Simulation summary

We ran GGA-PBE on Al2TaNbN4O2 [P1] and found that its m_e* is 2.97 m_0.
We ran r2SCAN+rVV10 on HgO [P3221] and found that its m_e* is 2.26 m_0.
When PbAl2SnO6 [I-42m] is calculated with r²SCAN, the m_e* is 0.68 m_0.
When BaCaSn2O6 [Pm] is calculated with RPBE, the m_e* is 0.20 m_0.
When AuAsO2 [R-3m] is calculated with GGA-PBE, the m_e* is 0.41 m_0.
When MgZn4O5 [R3m] is calculated with GGA-PBEsol, the m_e* is 0.18 m_0.
When Sc2TaNbO8 [P2] (uniaxial [100] strain of +1.2%) is calculated with LDA (remark: doubtful), the m_e* is 1.98 m_0.
When SbBN2 [R3] is calculated with r2SCAN+D4, the m_e* is 1.75 m_0.
When reidite (ZrSiO4) [I4_1/a] is calculated with GGA-PBEsol (remark: doubtful), the m_e* is 3.45 m_0.
When GeSi4C5 [I-4m2] (+2.4% equibiaxial strain in (001), other strain components zero) is calculated with LDA, the m_e* is 0.34 m_0.
When GaAl2BN4 [Pmm2] (at 8 GPa) is calculated with rev-vdW-DF2, the m_e* is 0.31 m_0.
When GaAlS3 [C2/m] is calculated with GGA-PBE, the m_e* is 0.17 m_0.